Computed values

r2SCAN+U gives CrWCl6F in P42/mmc a largest altermagnetic band splitting of 0.12 eV, an average altermagnetic (AM) splitting of opposite-spin bands of 0.028 eV and an energy of the lowest non-altermagnetic order relative to the lowest altermagnetic order of 0.0 meV per magnetic atom.

r2SCAN+U gives Li2NiTiO4 in Imma a largest altermagnetic band splitting of 0.36 eV, an average altermagnetic (AM) splitting of opposite-spin bands of 0.050 eV and an energy of the lowest non-altermagnetic order relative to the lowest altermagnetic order of 34.5 meV per magnetic atom.

r2SCAN+U predicts that Fe(OH)2F in Cc has a largest altermagnetic band splitting of 0.39 eV, an average altermagnetic (AM) splitting of opposite-spin bands of 0.061 eV and an energy of the lowest non-altermagnetic order relative to the lowest altermagnetic order of 52.9 meV per magnetic atom.

r2SCAN+rVV10 predicts that RbTaF5 in C2/c has a largest altermagnetic band splitting of 0.01 eV, an average altermagnetic (AM) splitting of opposite-spin bands of 0.004 eV and an energy of the lowest non-altermagnetic order relative to the lowest altermagnetic order of 0.0 meV per magnetic atom.

r2SCAN+U predicts that Mn2CrCl6 in Pnnm has a largest altermagnetic band splitting of 0.29 eV and an average altermagnetic (AM) splitting of opposite-spin bands of 0.110 eV.

r2SCAN+rVV10 gives MnGeP2 in I-42d a largest altermagnetic band splitting of 0.34 eV, an average altermagnetic (AM) splitting of opposite-spin bands of 0.044 eV and an energy of the lowest non-altermagnetic order relative to the lowest altermagnetic order of 35.5 meV per magnetic atom.

r2SCAN+U predicts that CuNiCl3 in Cmc21 has a largest altermagnetic band splitting of 0.07 eV, an average altermagnetic (AM) splitting of opposite-spin bands of 0.005 eV and an energy of the lowest non-altermagnetic order relative to the lowest altermagnetic order of 1.8 meV per magnetic atom.

r2SCAN+U gives Cu2Ni2MnF10 in P21/c a largest altermagnetic band splitting of 0.19 eV, an average altermagnetic (AM) splitting of opposite-spin bands of 0.059 eV and an energy of the lowest non-altermagnetic order relative to the lowest altermagnetic order of 3.4 meV per magnetic atom.

r2SCAN+U predicts that FeBrF2 in P42/mnm has a largest altermagnetic band splitting of 0.58 eV, an average altermagnetic (AM) splitting of opposite-spin bands of 0.088 eV and an energy of the lowest non-altermagnetic order relative to the lowest altermagnetic order of 2.9 meV per magnetic atom.

r2SCAN+U gives TlFeO3 in Pnma a largest altermagnetic band splitting of 0.18 eV, an average altermagnetic (AM) splitting of opposite-spin bands of 0.022 eV and an energy of the lowest non-altermagnetic order relative to the lowest altermagnetic order of 23.3 meV per magnetic atom.

r2SCAN gives KMo2Cl5F2 in C2 a largest altermagnetic band splitting of 0.10 eV, an average altermagnetic (AM) splitting of opposite-spin bands of 0.018 eV and an energy of the lowest non-altermagnetic order relative to the lowest altermagnetic order of 0.4 meV per magnetic atom.

r2SCAN+rVV10 gives Cs2BeCo2Te4 in P42/nnm a largest altermagnetic band splitting of 0.59 eV, an average altermagnetic (AM) splitting of opposite-spin bands of 0.093 eV and an energy of the lowest non-altermagnetic order relative to the lowest altermagnetic order of 0.3 meV per magnetic atom.